Simulation summary

| Crystal | Space group | Case | Functional | Remark | Total energy per atom referenced to zero strain [meV atom⁻¹] | Mean in-plane normal stress in the tension-positive convention [GPa] |
|---|---|---|---|---|---|---|
| O8 Sb1 Ti3 Zn2 | #166 | +2% isotropic strain within the (10-10) plane | HSE06 | doubtful: the cells may differ in a second way, such as a distortion that only some of them made, so their differences needn't come from the stated change | 0.179 | 3.514 |